Computed values

ZnBeS₂ in I-42d, No. 122, valence-band holes
functional: r2SCAN+SOC
S at carrier concentration 1e+18 cm⁻³ and T = 600 K: 686 μV K⁻¹
S at carrier concentration 1e+19 cm⁻³ and T = 600 K: 489 μV K⁻¹
S at carrier concentration 1e+20 cm⁻³ and T = 600 K: 296 μV K⁻¹
S at carrier concentration 1e+21 cm⁻³ and T = 600 K: 127 μV K⁻¹

SrZnTeO5 in C2/c, holes
functional: r2SCAN+SOC
S at carrier concentration 1e+18 cm⁻³ and T = 600 K: 807 μV K⁻¹
S at carrier concentration 1e+19 cm⁻³ and T = 600 K: 609 μV K⁻¹
S at carrier concentration 1e+20 cm⁻³ and T = 600 K: 410 μV K⁻¹
S at carrier concentration 1e+21 cm⁻³ and T = 600 K: 214 μV K⁻¹

orthorhombic zinc silicon nitride in Pna2₁, No. 33, valence-band holes
functional: HSE06+SOC
S at carrier concentration 1e+18 cm⁻³ and T = 600 K: 770 μV K⁻¹
S at carrier concentration 1e+19 cm⁻³ and T = 600 K: 572 μV K⁻¹
S at carrier concentration 1e+20 cm⁻³ and T = 600 K: 375 μV K⁻¹
S at carrier concentration 1e+21 cm⁻³ and T = 600 K: 187 μV K⁻¹

K₂SrBe₂F₈ in R-3m, No. 166, valence-band holes
functional: HSE06+SOC
remark: The holes are so heavy that they may hop rather than move in bands, which the calculation assumes
S at carrier concentration 1e+18 cm⁻³ and T = 600 K: 874 μV K⁻¹
S at carrier concentration 1e+19 cm⁻³ and T = 600 K: 676 μV K⁻¹
S at carrier concentration 1e+20 cm⁻³ and T = 600 K: 478 μV K⁻¹
S at carrier concentration 1e+21 cm⁻³ and T = 600 K: 281 μV K⁻¹